## HCOOH adsorbed on Mo(110) precovered with 1.7 (CH3)3CN per nm², 1.75 nm² cell
rev-vdW-DF2 results
remark: this method missed its lab check on clean surfaces
adsorption energy (negative if bound): -1.74 eV

## acetic acid adsorbed on Si(100)-(2×1), with one Br on each dimer atom, molecularly adsorbed at 0.85 per nm²
rev-vdW-DF2//r2SCAN+rVV10 results
remark: not checked against measurements
adsorption energy (negative if bound): -0.26 eV

## SiHCl3 adsorbed on single-layer WS2 without a substrate, molecularly adsorbed at 0.72 per nm²
RPBE-D3//r2SCAN+rVV10 results
remark: not checked against measurements
adsorption energy (negative if bound): -0.42 eV

## adsorbed N,N′-dimethylacetamidine on the Al/Ru-terminated (110) facet of RuAl, HMe-amd: N,N'-dimethylacetamidine
optB88-vdW//rev-vdW-DF2 results
remark: the same calculation in rev-vdW-DF2 missed its lab check
adsorption energy (negative if bound): -2.03 eV
formation energy (against CH4(g), NH3(g) and H2(g)): 2.46 eV